Calculated properties

When Mg1 Se4 Zn3 (P-43m) is calculated with HSE06, the calculated E_g (direct) is 2.64 eV.

We ran Meep, on r2SCAN with the gap of HSE06 on Na2ZrS3 (C2/m) (gap: HSE06, wavelength: 193, period: 100, width: 30, height: 150) and found that its extinction ratio of the wire grid at 193 nm is 26.6 dB and its wire-grid polarizer transmittance at 193 nm is 28 %.

When Ga1 Mo1 Nb2 (P4_2/mmc) (spin-orbit: if heavy) is calculated with isotropic Eliashberg theory in r2SCAN, the superconducting transition temperature from isotropic Eliashberg theory is 12.3 K.

We ran r2SCAN on B2 Fe2 Y1 (I4/mmm) (remark: the magnetic order is undecided) and found that its maximum on-site magnetic moment is 1.69 μ_B, its volume magnetization μ_0M is 0.58 T, its magnitude of the spin polarisation of the Fermi-level density of states is 8 % and its energy of the lowest non-ferromagnetic order relative to the ferromagnetic state is 0.0 meV per magnetic atom.

When Al1 As1 Se1 Zn1 (R3m) is calculated with r2SCAN+rVV10, the calculated E_g (direct) is 2.00 eV.

We ran r2SCAN+rVV10 on H2 N1 O1 Sr4 (R-3m) (remark: the magnetic order is undecided) and found that its net magnetic moment μ is 0.12 Bohr magnetons per atom.

We ran HSE06, with r2SCAN's spin-orbit correction on cesium germanium chloride (CsGeCl3) (Cmc2_1) and found that its calculated absorber energy bandgap (E_g) in the photodiode is 2.26 eV.

When B1 Ba1 Be1 Ir2 (I4mm) is calculated with r2SCAN, the shear modulus is 53 GPa and the Young's modulus (Y) is 135 GPa.

We ran vdW-DF-cx on TiNb2Te6 (C2/m) and found that its mass density is 7.21 g/cm³, its energy relative to competing phases is 25 meV atom⁻¹ and its electronic DOS g(E_F) is 0.65 per eV per atom.

When Ge1 Si7 (P-43m) is calculated with r2SCAN, the net magnetic moment μ is 0.00 Bohr magnetons per atom.

When Al1 B6 Mg1 Ru1 (Pbam) is calculated with r2SCAN+rVV10, the net magnetic moment μ is 0.00 Bohr magnetons per atom.

We ran HSE06 on In1 La1 Li1 N4 Nb1 (I-4) and found that its calculated E_gap is 3.05 eV.

We ran r2SCAN on Li1 Se2 Zr1 (P6_3/mmc) and found that its net magnetic moment μ is 0.00 Bohr magnetons per atom.

We ran full matrix elements in PBEsol, on HSE06's bands on ZnGa2SiSb4 (I-42m) (carriers: both) (remark: not converged) and found that its mobility of electrons from a full-matrix-element calculation is 4300 cm²/(V s).

We ran r2SCAN on the (0001) surface of B1 C1 Cu1 F4 O1 (R3m) and found that its surface energy per unit area is 0.04 J/m².

When BiVO3 (P21/c) is calculated with r2SCAN+U (remark: without LO-TO splitting), the highest optical phonon frequency at Γ is 631 cm⁻¹.